compound & system & theory & remark & apparent barrier referenced to separated reactants [eV] & backward barrier from the adsorbed products [eV] & overall activation energy, largest rise from any state to a later one, with desorption included [eV] \\
\hline
α-cristobalite SiO$_{2}$(101) surface with a single-silanol density of 4.9 nm⁻² & reaction O-AlMe2* + H2O + H2O → O-AlMe(OH)* + CH4 + H2O (co-reactant's ligand exchange; following O-H* + AlMe3 → O-AlMe2* + CH4; the grafted Al is bonded to one O and one OH of the surface), in-plane supercell area 1.63 nm² & ωB97M-V//r²SCAN+rVV10 with a CCSD(T) cluster correction & r2SCAN+rVV10 missed its lab check on barriers & -0.52 & 1.68 & 0.77 \\